Calculated properties

Q: What does PBEsol give for the (0001) facet of Co3Fe2 [R-3m] (12.1-Å-thick slab)?
A: The average nearest-neighbor distance is 2.349 Å, the distance between the top and bottom atomic planes of the slab is 10.99 Å and the shortest nearest-neighbor distance is 2.264 Å.

Task: estimate the HSEsol result for the (010) facet of SrCF [C2/m] (8.1-Å-thick slab).
Answer: computed E_gap 4.57 eV

Task: estimate the SCAN0 result for a neutral missing nitrogen atom (site 3 of 6) in AlIn3Sc4N8 [Pmm2] (32-atom supercell) (remark: doubtful).
Answer: computed widest band gap in the vicinity of the Fermi level 0.746 eV, total magnetic moment per cell 0.500 μB and largest local magnetic moment (spin contribution) 0.105 μB

Task: estimate the HSE06 result for a (001) slab of PtY2Si (approximately 7 Å thick, indexed in the ordered unit cell, with Lu on the outermost Y sites).
Answer: electronic DOS in a window of about ±0.2 eV centered on the Fermi energy 0.240 states/eV per atom

Task: estimate the PBEsol result for the (110) facet of MnW2Ti [F-43m] (10.8-Å-thick slab).
Answer: surface formation energy 3.15 J m-2

Q: What does BEEF-vdW give for the (110) surface of CuGeP2 [I-42d] (7.5 Å film)?
A: The computed E_gap is 0.00 eV.

Task: estimate the vdW-DF-cx result for Sn4Ni15Sb [P4/mmm] (remark: doubtful: the average over energy may be far from the value at the Fermi level itself, and can even change the other way).
Answer: electronic DOS in a window of about ±0.4 eV centered on the Fermi energy 0.674 states/eV per atom

Q: What does r2SCAN+rVV10 give for the (100) facet of Fe2LaPN [Cmcm] (5.6-Å-thick slab)?
A: The work function is 3.72 eV.

Q: What does r2SCAN+SOC give for a neutral Pd vacancy (12-fold site) in La2Pd5Ge2 [P4/mmm] (36-atom cell)?
A: The electronic DOS in a window of about ±0.4 eV centered on the Fermi energy is 0.445 states/eV per atom.

Task: estimate the PBEsol result for a substitutional palladium impurity at the zirconium site in Ni2ZrSi2 [I4/mmm] (1-in-5 replacement).
Answer: electronic DOS in a window of about ±0.4 eV centered on the Fermi energy 0.572 states/eV per atom

Q: What does HSE06 give for a substitutional chromium impurity at the niobium site in Nb2O5 [C2/m] (1-in-8 replacement)?
A: The unit-cell parameter a is 8.393 Å, the length of lattice vector b is 6.542 Å, the lattice parameter c is 5.658 Å, the average distance from the impurity site to the 5 nearest atoms is 1.780 Å and the change in cell volume per atom is -3.209 %.

Q: What does HSE06 give for the (110) facet of MoAs2 [Cmc21] (9.3-Å-thick slab)?
A: The computed E_gap is 0.00 eV.
Measurements on bulk MoAs2 (C2/m) find a band gap of 0 eV (a metal, no gap).